Computed values

formula & case & functional & remark & result \\
\hline
(101)-oriented alpha-cristobalite SiO2 with 4.9 Q3 Si-OH surface sites per nm² & band of the O-H stretch of weakly hydrogen-bonded OH bonded to Si (2 modes per cell) at the reacting site before the step Mo(CO)6 → Mo(CO)5* + CO, cell area 1.6 nm² & rev-vdW-DF2 & - & average bond length for the stretching mode 0.981 Å \\
Si(100)-2×1 saturated with one OH and one H per dimer (OH groups aligned on one side of the row) & band of the symmetric C-H stretch of CH3 bonded to N (3 modes per cell) at the reacting site after the step O-H* + Hf(NEtMe)4 → O-Hf(NEtMe)3* + HNEtMe, cell area 1.2 nm² & r2SCAN+rVV10 & the product may have lower forms & average bond length for the stretching mode 1.100 Å; interatomic force constant along the bond axis, from the Cartesian Hessian 27.6 eV/Å² \\